- HfZrTi2Nb4Ge4 (space group Amm2): PBEsol density of states within about 0.4 eV of the Fermi level 0.549 states/eV per atom
- Sc3Ti5N8 (space group R-3m), +1% uniaxial strain along [1-100]: PBEsol density of states within about 0.4 eV of the Fermi level 0.349 states/eV per atom, energy relative to the unstrained cell 1.301 meV/atom, uniaxial stress, positive in tension 4.372 GPa
- Cu2Sn3Pb (space group Pn-3m): HISS (remark: doubtful) density of states within about 0.4 eV of the Fermi level 0.469 states/eV per atom
- Sr4Au6AlGa (space group Fmm2): N12 density of states within about 0.4 eV of the Fermi level 0.518 states/eV per atom